Calculated properties

formula; system; functional; remark; relative energy (perovskite = 0) [meV per formula unit]
defect-pyrochlore-type KNbO₃; at zero stress; HSE06 on r2SCAN+rVV10 geometries; "not checked against measurements; the defect-pyrochlore cell's phonons weren't tested"; 170.9
LaInO₃ in its ilmenite form; at zero stress; DFT (PBEsol); "not checked against measurements; the ilmenite-type cell's phonons weren't tested"; 470.4